DFT-r2SCAN gives P replacing O (next to 2 Hf and 1 Nb) in tetragonal NbHfO4 (P-42_1m, tetragonal) (1 in 16) a lattice constant a of 4.947 Å, a lattice constant c of 6.320 Å, a mean distance from the doped site to its 3 nearest neighbours of 2.391 Å and a change in volume per atom of 5.084 %.
DFT-r2SCAN predicts that the (110) facet of tetragonal NiFe2Mn (P4mm, tetragonal) (3.4 Å film) has a magnetic moment of 2.7 μB/atom.
DFT-PBEsol predicts that the (110) surface of LuTaO4 (C2/m) (11.3 Å film) has a calculated band gap of 4.0 eV.
DFT-HSE06 gives the (100) facet of monoclinic InIr (C2/m, monoclinic) (12.0 Å film) (remark: doubtful: the cells may differ in a second way, such as a distortion that only some of them made, so their differences needn't come from the stated change) a work function of 4.1 eV.
DFT-PBEsol predicts that the (100) facet of tetragonal Cu2Ni5Ti (I4/mmm, tetragonal) (7.2 Å film) has a surface energy of 2.5 J/m2.
DFT-r2SCAN gives Au replacing Pd in orthorhombic Al2PdTi3 (Cmmm, orthorhombic) (1 in 6) a lattice constant a of 3.834 Å, a lattice constant b of 11.81 Å, a lattice constant c of 4.178 Å, a mean distance from the doped site to its 12 nearest neighbours of 2.828 Å and a change in volume per atom of 0.375 %.
DFT-HSE06 predicts that N replacing C (next to 3 Ge and 1 Si) in monoclinic Ge3SiC (Cm, monoclinic) (1 in 6) has a substitution energy of 0.0 eV.
TM predicts that a 2D slab of monoclinic ZrHf4Se10 (C2/m, monoclinic) (1 layer) has an ionization potential of 5.6 eV.
DFT (LDA) gives rhombohedral Pd3S8 (R-3, rhombohedral) a density of states within about 0.4 eV of the Fermi level of 0.479 states/eV per atom.
SOGGA predicts that Cu3Au-type Ir3Sc has a calculated band gap of 0.0 eV.
DFT-r2SCAN predicts that Na replacing Ca in hexagonal CaSr3Ba3 (P6_3/m, hexagonal) (25% Na) has a density of states within about 0.4 eV of the Fermi level of 1.442 states/eV per atom.
DFT-HSE06 predicts that Si substituting for As in Ca2AlGeAs (P-1) (1 in 6) has a calculated gap between filled and empty levels of 0.000 eV.